Simulation summary

## SrMg2MnN4 (No. 31)
r²SCAN results
plasma frequency: 0.26 eV
rms Fermi velocity: 0.76 ×10⁵ m/s
resistivity times mean free path: 616 ×10⁻¹⁶ Ω m²
lowest plasma frequency: 0.23 eV
highest plasma frequency: 0.29 eV
resistivity times mean free path along best axis: 557 ×10⁻¹⁶ Ω m²

## Co2AuGe4 (No. 166)
r²SCAN results
plasma frequency: 5.31 eV
rms Fermi velocity: 6.28 ×10⁵ m/s
resistivity times mean free path: 11.2 ×10⁻¹⁶ Ω m²
lowest plasma frequency: 3.04 eV
highest plasma frequency: 6.14 eV
resistivity times mean free path along best axis: 8.47 ×10⁻¹⁶ Ω m²